Calculated properties

At the r2SCANh level, Bi2Se3 (space group #167) shows a calculated width of the largest electronic gap close to EF of 1.208 eV and a calculated E_LUMO − E_HOMO of 1.208 eV. Experimentally, Bi2Se3 (tetradymite, R-3m) has a band gap of 0.27 eV (298 K).

According to r²SCAN, Si_B in BaBOF3 (space group #14) (1 in 8) (remark: doubtful: the cell isn't fully relaxed) has a total spin moment per cell of 1 μB and a max. atomic spin moment ms of 0.119 μB.